Simulation summary

Na2TmWO8P (001) in Ibca, No. 73, 2 O termination above W, from the bulk band edges
functional: r2SCAN
remark: 4f levels left out
electron affinity (EA): 2.6 eV

Cd2SrAs2 (10-12) in P-3m1, No. 164, a half layer of Sr termination above Cd, from the bulk band edges
functional: HSE06
electron affinity (EA): 2.6 eV

Na2Mn(NH2)4 in P21/c, (10-1) surface, ending in H over H (out of NaNH), NH2 (out of NaN3H3), H, NaN2H (out of NaN3H3), NaN (out of NaNH) and Mn, from the bulk band edges
functional: HSE06
electron affinity (EA): 1.5 eV

CaSiP2 (110) in I-42d, No. 122, P termination above CaSi, from the bulk band edges
functional: r2SCAN
electron affinity (EA): 2.6 eV

bismuth oxytelluride (Bi2O2Te) in I4/mmm, No. 139, (101) surface, a half layer of Te termination above O, from the bulk band edges
functional: r2SCAN
electron affinity (EA): 5.0 eV

MgNa2Cl4 (100) in Pbam, No. 55, Cl termination above Cl and Na, from the bulk band edges
functional: HSE06
electron affinity (EA): 2.0 eV

C12H8N2O6U (010) in Cc, No. 9, a half layer of O termination above H (out of C2OH), a half layer of C, H, C2O (out of C2OH), a half layer of O and C, from the bulk band edges
functional: HSE06
electron affinity (EA): 4.1 eV

Nb8SrO14 (110) in Pbam, No. 55, Nb termination above 2 O, from the bulk band edges
functional: r2SCAN
electron affinity (EA): 4.2 eV

CoMg5O6 (10-1) in C2/m, No. 12, CoMg5O6 termination above CoMg5O6, from the bulk band edges
functional: r2SCAN+U
electron affinity (EA): 1.2 eV

β-gadolinium molybdate (001) in P-421m, No. 113, O termination above Mo, from the bulk band edges
functional: r2SCAN
electron affinity (EA): 5.1 eV

BaZnCO3F2 (10-12) in P63/m, No. 176, F termination above O, from the bulk band edges
functional: HSE06
electron affinity (EA): 1.5 eV

KAuF6 in R-3m, (10-10) surface, ending in F over 2 F and KAu, from the bulk band edges
functional: r2SCAN
electron affinity (EA): 6.9 eV

low-temperature monoclinic barium bismuthate (001) in P21/c, No. 14, O termination above 2 Ba, from the bulk band edges
functional: HSE06
electron affinity (EA): 2.3 eV

VCa5O6 (131) in C2/m, No. 12, VCa5O6 termination above VCa5O6, from the bulk band edges
functional: HSE06
electron affinity (EA): -0.6 eV

K2Mn(SO4)2·2H2O (010) in P-1, No. 2, H termination above O, from the bulk band edges
functional: r2SCAN+U
electron affinity (EA): 1.1 eV

Ba2MgO3 in C2/c, (010) surface, ending in 2 Ba over 2 O, from the bulk band edges
functional: r2SCAN
electron affinity (EA): -1.0 eV

Ti2Ag2P2S11 (001) in Pnma, No. 62, 3 S termination above 2 Ti, from the bulk band edges
functional: HSE06
electron affinity (EA): 4.5 eV

K2Zn(NH2)4 in P-1, (001) surface, ending in H over H, from the bulk band edges
functional: r2SCAN
electron affinity (EA): 1.6 eV

Zn4P6N12Se in I-43m, (110) surface, ending in half a plane of P over 2 N, from the bulk band edges
functional: HSE06
electron affinity (EA): 2.0 eV

trirutile iron tellurate (100), 3 O termination above Fe2Te, from the bulk band edges
functional: HSE06
electron affinity (EA): 5.9 eV

MnFeO4B (110) in Pnma, No. 62, a half layer of O termination above O, from the bulk band edges
functional: r2SCAN+U
electron affinity (EA): 3.9 eV

barium zirconate (BaZrO3) in I4/mcm, No. 140, (001) surface, BaO termination above ZrO2, from the bulk band edges
functional: r2SCAN
electron affinity (EA): 0.2 eV

Hg5O4Cl2 in Ibam, (130) surface, ending in Cl over HgO2, from the bulk band edges
functional: HSE06
electron affinity (EA): 5.6 eV

Y5La11O24 (011) in C2, No. 5, 3 O termination above 3 O and 6 O, from the bulk band edges
functional: r2SCAN
electron affinity (EA): 1.8 eV

kesterite Cu2ZnGeS4 in I-4, (112) surface, ending in S (out of 4 S) over Cu2ZnGe, from the bulk band edges
functional: HSE06
electron affinity (EA): 5.2 eV

Sn2KCl5 (001) in I4/mcm, No. 140, a half layer of K termination above 2 Cl, from the bulk band edges
functional: r2SCAN+rVV10
electron affinity (EA): 2.2 eV

lanthanum(III) molybdate (La2Mo3O12) in C2/c, No. 15, (010) surface, 4 O termination above 2 O, from the bulk band edges
functional: HSE06
electron affinity (EA): 3.4 eV

SrSe2F10 (100) in C2/c, No. 15, F termination above F and Se, from the bulk band edges
functional: HSE06
electron affinity (EA): 2.7 eV

La4Cu3MoO12 in P21/m, (100) surface, ending in 4 O over 2 Cu, from the bulk band edges
functional: HSE06
electron affinity (EA): 3.6 eV

lithium phosphate (Li3PO4) in Pnma, No. 62, (310) surface, 2 Li (out of Li6P2O4) termination above O, O, Li4P2O4 (out of Li6P2O4) and O, from the bulk band edges
functional: r2SCAN
electron affinity (EA): -0.3 eV

Ta3LiO8 (22-1) in C2/c, No. 15, O termination above O, 2 O, O, O and LiTa3, from the bulk band edges
functional: r2SCAN
electron affinity (EA): 4.1 eV

hexagonal InFeO3 (10-10), FeO2 termination above In2O2, from the bulk band edges
functional: HSE06
electron affinity (EA): 3.4 eV